Simulation summary

Formula, Method, Result
Cd-doped InP (5.5×10¹⁶ cm⁻³) under +0.2% strain, VASP (PBEsol), binding energy 41.5 meV; r.m.s. radius 2.67 nm; freeze-out temperature 134 K
"InP (dopant: C, doping level: 1.5×10¹⁴/cm³, strain: +0.6%)", effective-mass theory with HSE06 parameters and dopant level, binding energy 35.8 meV; r.m.s. radius 2.78 nm
GaP doped with magnesium to a concentration of 3×10¹⁵ cm⁻³ at a strain of +0.6%, effective-mass theory with HSE06 parameters and dopant level, binding energy 43.5 meV; r.m.s. radius 2.55 nm
strained Si (ε = +0.35%) with Ga concentration 8×10¹⁵ cm⁻³, effective-mass theory with HSE06 parameters and dopant level, binding energy 45.7 meV; r.m.s. radius 2.40 nm